Simulation summary

## Si40C44H60 model of a-SiC:H at 42 at% H, reaction Si-C + HF → Si-F + H-C of one molecule with one Si-C bond, at one 1.92 Å bond picked as typical, with the attacked Si bonded to 4 C, and the leaving C to 2 H and 2 Si at angles of 103°, 109° and 120° to the bond, at the transition state
r2SCAN+rVV10 results
remark: the glass is a bond-switching model; the highest of 2 saddles
Bader charge of the attacked Si: 2.57 e
Bader charge of the leaving C: -0.71 e
Bader charge of the molecule's F: -0.83 e
Bader charge of the transferred H: 0.04 e